* bixbyite In2O3 (Ia-3, #206), defect pair of a N-on-O substitution and a Mg-on-In substitution (N_O–Mg_In), charge state +2, C1 symmetry: r²SCAN N-O bond distance at the defect site 1.262 Å, mean Mg–O distance (defect Mg to 3 O neighbours) 2.014 Å, total spin magnetic moment 2 μ_B
* α-Al2O3, defect pair of a N-on-O substitution and a Ca-on-Al substitution (N_O–Ca_Al), charge state 0, C1 symmetry: r²SCAN N-O bond distance at the defect site 1.596 Å, total spin magnetic moment 0 μ_B